Calculated properties

With DFT (r2SCAN), we obtain for LaIn (Cmcm) a permittivity at 633 nm (ε1) of -2.9 and a permittivity at 633 nm (ε2) of 24. With DFT (r2SCAN), we obtain for SrCaNi₈Sn₄ intermetallic (I422) a permittivity at 633 nm (ε1) of -1.2 and a permittivity at 633 nm (ε2) of 9.3.